formula & symmetry & case & experiment & functional & remark & calculated band gap [eV] \\
\hline
MoLaO$_4$ & No. 141 & - & - & MS0 & - & 0.21 \\
Ru$_3$Ni$_2$Co$_2$ & No. 8 & - & - & HSE06 & - & 0.00 \\
Au$_2$Rb$_2$SeTe(010) slab & No. 38 & film 10.5 angstroms in thickness & - & PBEsol & doubtful: the cells may differ in a second way, such as a distortion that only some of them made, so their differences needn't come from the stated change & 1.64 \\
CuAu-ordered CuInS2 & P-4m2 & - & CuInS2 (phase not stated): band gap = 1.55 eV (77 K) & B3LYP & - & 1.51 \\
RhCoCuAl3 & Amm2 & (010) surface, 10.4 Å film & - & HSE06 & - & 0.00 \\
radium telluride & No. 225 & - & - & HSE06 & - & 2.58 \\
SmCo2Si2 & I4/mmm & - & - & HSE06 & - & 0.00 \\
Al$_2$Ag$_5$ & No. 139 & - & - & SOGGA & - & 0.00 \\
Sr6Zn5Al & Cmmm & (010) surface, 16.2 Å film & - & r2SCAN+D3(BJ)-ATM & - & 0.00 \\
Os$_2$SrO$_6$(10-11) slab & No. 162 & film 6.8 angstroms in thickness & - & HSE06 & - & 0.67 \\
PdCoSi(100) slab & No. 129 & film 7.0 angstroms in thickness & - & HSE06 & - & 0.00 \\
AlFeCr$_2$(110) slab & No. 216 & film 4.0 angstroms in thickness & - & WC & doubtful & 0.00 \\